Computed values

Within LAK, Ba2Sr2IrS6 [R32] is found to have an enthalpy of mixing ΔH_mix from the R-3c end members Ba4IrS6 and Sr4IrS6 of 17.75 meV per atom.
Ba7SrIr2S12 [R32] was studied in DFT (r2SCAN), where its enthalpy of mixing ΔH_mix from the R-3c end members Ba4IrS6 and Sr4IrS6 equals -12.92 meV per atom.